Compound  System  Theory  Remark  Result
aqueous half-reaction [MoO3Cl2(H2O)]²⁻ + H⁺ + e⁻ ⇌ [MoO2Cl2(OH)]²⁻ + H2O  -  r2SCAN-D4/SMD//B3LYP-D4 with no outer waters  the same calculation in ωB97M-V/SMD missed its lab check; the method's mean absolute error on like measurements is 0.26 V  standard reduction potential vs. SHE -0.24 V
the aqueous cleavage of the Si-N bond of Si(NH2)3-N(SiH3)2 (a cluster model of silicon nitride) by water (helped by NH3)  3 further explicit waters, etchant at 1 mol/L, associative path  r2SCAN-D4/SMD//B3LYP-D4  this method missed its lab check  free energy of the H-transfer transition state TS4 relative to the isolated reactants at 25 °C 38.9 kJ mol⁻¹; Gibbs free energy change from the separated reactants to the fourth intermediate (an adduct) at 25 °C 36.7 kJ mol⁻¹; free energy of TS5 (Si-N bond breaking) at 25 °C with respect to the separated reactants 38.3 kJ mol⁻¹; Gibbs free energy of the product complex relative to the separated reactants at 25 °C -44.1 kJ mol⁻¹
amorphous In-Ga oxide (In:Ga = 1:2)  O atom (bonded to 2 In and 1 Ga; 3.61 Å from the defect) at an O vacancy holding one H (charge -1; as H on metal; the missing O was bonded to 4 In; nearest metals In at 2.0 Å, In at 2.1 Å, In at 2.2 Å, In at 2.8 Å and Ga at 3.3 Å)  r²SCAN  such values missed their lab check; a learned potential made the glass; metals trap two of the electrons, and in HSE06 such forms are almost never as stable as charge +1  electric quadrupole coupling constant C_Q of the O-17 nucleus 5.88 MHz; asymmetry parameter η of the electric field gradient tensor 0.80
wurtzite GaN with 33.3% Sc on the cation sublattice  (0001) growth plane, 0% biaxial strain, disorder represented by a single quasi-random Ga32Sc16N48 supercell  r²SCAN  the same calculation in r2SCAN+rVV10 missed its lab check  ε∞ perpendicular to c 5.73; ε∞ (E ∥ c) 5.91
elementary reaction CH2C(C)CHCHC* → CHCHC* + CH2CC* on the Sc–Si termination of ScSi(010) (indices for a cell with c < a < b)  -  optB88-vdW//rev-vdW-DF2  the same calculation in rev-vdW-DF2 missed its lab check  activation energy from the adsorbed reactant 1.33 eV
amorphous InGaZnO4 (cooled at 270 K/ps)  O atom (bonded to 3 In; 2.89 Å from the defect) at interstitial H (charge +1; as a hydroxyl; nearest metals Ga at 2.4 Å, Ga at 2.6 Å, In at 2.7 Å, In at 2.8 Å and Ga at 2.9 Å)  r²SCAN  such values missed their lab check; a learned potential made the glass  electric quadrupole coupling constant C_Q of the O-17 nucleus 4.36 MHz; asymmetry parameter η of the electric field gradient tensor 0.58
monoclinic (P21/c) ZrO2 with Nd on 18.8% of the cation sites and compensating vacancies on 4.69% of the O sites  stress-free, one quasi-random Zr26Nd6O61 cell  r²SCAN  not checked against measurements; 4f levels left out  computed band gap (counting any defect levels) 4.25 eV
gaseous NbI2⁻  quintet, anion of: niobium diiodide  ωB97X-D3(BJ)  -  Nb–I distance (center to ligand) 2.745 Å; ∠I–Nb–I 180 degrees
HCN adsorbed on Ru(0001) with a precoverage of 9.8 CH nm⁻²  slab cell with a surface area of 1.02 nm²  rev-vdW-DF2  -  shortest adsorbate-to-substrate C–Ru bond distance 2.08 Å; shortest adsorbate-to-substrate N–Ru bond distance 2.00 Å; C–H bond distance in the adsorbate 1.10 Å; C–N bond distance in the adsorbate 1.32 Å
gas-phase reaction AlH2Et → AlH3 + C2H4  -  PBE0-D3(BJ)  -  absolute value of the TS imaginary frequency 686 1/cm; dTS(C-H), breaking bond 1.760 Å; dTS(Al-C), breaking bond 2.149 Å; RTS(Al-H) for bond formation 1.660 Å
the aqueous cleavage of the Si-N bond of Si(NH2)3-NHBH2 (a cluster model of SiBN) by OH⁻  3 further explicit waters, etchant at 1 mol/L, associative path  r2SCAN-D4/SMD//B3LYP-D4  this method missed its lab check; the change with temperature is unreliable; ωB97M-V's Si-N barriers are far below those from measured etch rates  per-bond log10 TST rate (rate in s⁻¹) for 1 M etchant at T = 80 °C 1.9
aqueous cleavage of the Si-O bond of Si(OH)3-OPO(OH)2 (a cluster model of phosphosilicate glass) by water (helped by H3PO4)  associative attack at 1 molar etchant, with 3 more water molecules included explicitly  ωB97M-V/SMD//B3LYP-D4  this method missed its lab check  ΔE‡_elec(gas) contribution to ΔG‡ (25 °C) 2.2 kJ mol⁻¹; continuum solvation contribution to the Gibbs energy of activation at 25 °C 32.4 kJ mol⁻¹; zero-point energy contribution to the Gibbs free energy of activation at 25 °C 3.7 kJ mol⁻¹; thermal enthalpy contribution to the Gibbs free energy of activation at 25 °C -2.1 kJ mol⁻¹; ΔG‡ − ΔH‡ at 25 °C (entropic term, −TΔS‡) 4.5 kJ mol⁻¹
1L-MoSe2 on 1L-WSe2 (antiparallel, AbA BaB)  sites listed from the bottom up, capitals for anions, layers strained to match, external perpendicular electric field D/ε_0, positive pointing up, clamped ions  LDA  not checked against measurements  computed band gap under an applied electric field of 2 V/nm 1.176 eV
Rh(C2H4)Cl2 adsorbed on Rh(111)  -  r2SCAN+rVV10//rev-vdW-DF2  the same calculation in rev-vdW-DF2 missed its lab check; the slab's lower magnetic state isn't used  formation energy ΔEf with respect to solid rhodium and gaseous CH4, HCl and H2 -0.38 eV
HfO2:Mn (Pca2₁, 9.38% cation-site substitution, 4.69% of O sites vacant for charge balance)  stress-free, one Hf29Mn3O61 SQS, monodomain, 1 = long axis, 3 = polarization direction with fluorite as the nonpolar reference  r²SCAN  not checked against measurements; the polar phase is strongly distorted; uncertain, as one strain is very soft  d33 2.6 pm/V; d31 3.0 pm/V; d32 -3.3 pm/V; d15 -3.1 pm/V; d24 13.3 pm/V
surface step MoBr4* + SiH3* → MoBr3* + SiH3Br* on the silicon-terminated (110) face of Mo3Si  -  RPBE//rev-vdW-DF2  this method puts whole depositions too far uphill  energy change of the surface reaction, each species adsorbed on its own -0.58 eV